r2SCAN run on La2HfO5 (space group Cmc21, No. 36) finished: ρ = 7.81 g/cm3, energy above the convex hull of competing phases = 99 meV atom⁻¹, cohesive energy (E_coh) = 7.25 eV per atom
r2SCAN+U+rVV10 run on CrVF7 (space group P21/c, No. 14) finished: ρ = 3.73 g/cm3, energy above the convex hull of competing phases = 8 meV atom⁻¹
r2SCAN run on Zn4SiN4 (space group Cmc21, No. 36) finished: ρ = 4.83 g/cm3, energy above the convex hull of competing phases = 106 meV atom⁻¹, cohesive energy (E_coh) = 3.64 eV per atom
r2SCAN+rVV10 run on NiTiTe2 (space group Pmna, No. 53) finished: ρ = 6.62 g/cm3, cohesive energy (E_coh) = 4.38 eV per atom, Fermi-level density of states = 0.235 per eV per atom
r2SCAN run on BaB4O7 (space group Pmn21, No. 31) finished: ρ = 4.56 g/cm3, energy above the convex hull of competing phases = -12 meV atom⁻¹, cohesive energy (E_coh) = 6.70 eV per atom; vs lab value: BaB4O7 (monoclinic, P21/c): density = 3.57 g/cm³ (single crystal)
r2SCAN+rVV10 run on AgC2Sb (space group P-1, No. 2) finished: ρ = 6.27 g/cm3, energy above the convex hull of competing phases = 44 meV atom⁻¹, cohesive energy (E_coh) = 5.30 eV per atom, Fermi-level density of states = 0.14 per eV per atom
r2SCAN+rVV10 run on trigonal silver fulminate (AgCNO) (space group R-3, No. 148) finished: ρ = 3.92 g/cm3, energy above the convex hull of competing phases = 896 meV atom⁻¹, cohesive energy (E_coh) = 4.27 eV per atom; vs lab value: density = 3.796 g/cm³ (trigonal, single crystal, X-ray density, X-ray diffraction)
r2SCAN run on KPd2Cu3 (space group P6/mmm, No. 191) finished: ρ = 7.33 g/cm3, energy above the convex hull of competing phases = 156 meV atom⁻¹, cohesive energy (E_coh) = 3.40 eV per atom, Fermi-level density of states = 0.29 per eV per atom
r2SCAN+U run on Li2FeF4 (space group Pmmm, No. 47) finished: ρ = 2.26 g/cm3, energy above the convex hull of competing phases = 133 meV atom⁻¹
r2SCAN run on Sc3CrC4 (space group Immm, No. 71) finished: ρ = 4.22 g/cm3, energy above the convex hull of competing phases = -32 meV atom⁻¹, cohesive energy (E_coh) = 6.31 eV per atom, Fermi-level density of states = 0.07 per eV per atom
r2SCAN+rVV10 run on Fe3Zn3As4 (space group P-6m2, No. 187) finished: ρ = 6.48 g/cm3, energy above the convex hull of competing phases = 75 meV atom⁻¹, cohesive energy (E_coh) = 3.29 eV per atom, Fermi-level density of states = 0.27 per eV per atom
r2SCAN run on CdMn2S3 (space group Cc, No. 9) finished: ρ = 3.89 g/cm3, energy above the convex hull of competing phases = 9 meV atom⁻¹, cohesive energy (E_coh) = 3.74 eV per atom